First-principles data

compound  symmetry  system  theory  remark  result
MgHg4S5  I-4  -  r²SCAN  doubtful  calculated VBM–CBM gap 0.57 eV
AlB2-type ScB2  #191  at a pressure of 6 GPa  GGA-PBE  -  DOS within ~0.2 eV of EF 0.304 states/eV per atom; mean Fermi velocity ⟨vF⟩ 6.055 10⁵ m/s; ħω_p (directional average) 5.641 eV; ab-plane unscreened plasma frequency 5.780 eV; Drude ħω_p (c-axis component) 5.352 eV; ⟨ρλ⟩ (orientational average) 9.793 10⁻¹⁶ Ω m²
LaAgTi2O6  #123  +3.6% biaxial strain in (001), no Poisson relaxation  MACE-MPA-0+D3(BJ) (machine-learned potential)  -  ΔE vs. the undeformed cell 38.61 meV/atom; ⟨σ∥⟩ (tension positive) 13.18 GPa
Rb4ZnHgCl8  Pm  -  r²SCAN+rVV10  -  effective mass of electrons 0.86 m₀
CoCuNiSn  F-43m  -  LDA  -  net spin moment 0.07 μ_B/atom
ordered Na0.5Li0.5Te  #194  (0001)-plane biaxial strain: +0.75%  GGA-PBEsol  -  a-axis length 4.811 Å; c lattice constant 11.08 Å; volumetric mass density 4.262 g/cc; average distance from each atom to its closest neighbor 2.995 Å; shortest Li nearest-neighbour distance 3.079 Å; longest center-to-vertex distance in the Li coordination polyhedron 3.079 Å
TaP  I41md  -4.5% uniaxial strain along [100], other dimensions held  PET-OMAD-S (machine-learned potential)  -  softest optical mode frequency at q = 0 (negative if unstable) 141.1 cm⁻¹
Sn3S4Se2  #164  (0001)-plane biaxial strain: +0.75%  revPBE+D3  -  calculated VBM–CBM gap 0.84 eV